{"formula": "wurtzite aluminum nitride", "case": "strontium-on-aluminum substitution (Sr_Al), lowest-energy configuration for each charge state", "xc": "HSE06", "remark": "not checked against measurements", "(+1/0) charge transition level above the VBM at -1.5% hydrostatic volume change [eV]": 0.709, "(+1/0) charge transition level above the VBM at +1.5% hydrostatic volume change [eV]": 0.714, "Fermi level above E_V at which the stable charge state changes between +1 and 0, with -2% biaxial strain in the (001) plane [eV]": 0.920, "Fermi level above E_V at which the stable charge state changes between +1 and 0, with +2% biaxial strain in the (001) plane [eV]": 0.504, "(+1/0) charge transition level above the VBM at -1% strain under uniaxial stress along [100], most favorable defect orientation [eV]": 0.744, "(+1/0) charge transition level above the VBM at +1% strain under uniaxial stress along [100], most favorable defect orientation [eV]": 0.669}
{"formula": "Si(100)-(2×1):H with one H bonded to each Si of every dimer", "case": "band of the bend of SiH bonded to Ru and three Si (the lower in wavenumber of 2 such; one mode per cell) at the reacting site after the step Si-H* + RuCp2 → Si-Ru(C5H5)* + CpH, 1.2 nm² surface cell", "xc": "GGA-PBEsol", "remark": "not checked against measurements; the product may have lower forms", "out-of-plane IR intensity per cell [km/mol]": 0.3}
{"formula": "the MnP-type PtSi(010) / 4 atomic planes of hcp Ru(0001) / MnP-type PtSi(010) junction", "case": "listed from the bottom up, matched at 3:16:3 surface cells, strained by up to 3.1%, each crystal's close-packed rows turned from the last one's by 8° then 8°", "xc": "r²SCAN", "remark": "an idealized interface; a lower structure may exist", "interlayer spacing (between the Ru and the upper PtSi) [Å]": 2.15, "d_min(Ru–Si) across the Ru/upper PtSi interface [Å]": 2.36, "d_min(Ru–Pt) across the Ru/upper PtSi interface [Å]": 2.63}
{"formula": "second transition state in the aqueous cleavage of the Si-O bond of Si(OH)3-OSiH3 (a cluster model of SiO2) by HF with HCl", "case": "3 further explicit waters, etchant at 1 mol/L, its parts already together, associative path; at this point: H transfer", "xc": "ωB97M-V/SMD//B3LYP-D4", "WBI of the Si–O bond to the leaving group": 0.45, "intrinsic atomic orbital partial charge on the central silicon atom [e]": 1.92, "leaving O atom charge (IAO) [e]": -0.91}
{"formula": "bare (110) face of tungsten", "case": "MoCl5 adsorbed on a full inhibitor layer of hexanethiol (bound by HexSH → C6H13S* + ½ H2; 6.1 per nm²), less one molecule per cell,, surface cell area 1.48 nm²", "xc": "r2SCAN+rVV10", "remark": "not checked against measurements; it binds more strongly between the inhibitors; the adsorbed precursor is ionized, so this holds only at about one per cell; the reference layer relaxed to a lower form", "molecular adsorption energy (negative if bound) [eV]": -1.81}
{"formula": "gas-phase dissociation SeMe(vinyl) → Se(vinyl) + CH3", "xc": "ωB97M-V//ωB97X-D3(BJ)", "remark": "not checked against measurements", "D_0 [eV]": 2.57}
{"formula": "intermetallic Al3Ni", "sg": "Pnma, #62", "case": "nickel vacancy (V_Ni)", "xc": "r²SCAN", "remark": "this method missed its lab check on diffusion in compounds", "effective energy of formation of the defect at 300 °C, stoichiometric crystal [eV]": 1.12}
{"formula": "niobium monocarbide", "sg": "Fm-3m, #225", "case": "coherent twin on (111) whose composition plane is an anion layer", "xc": "r²SCAN", "remark": "not checked against measurements", "planar fault energy [mJ/m²]": 648}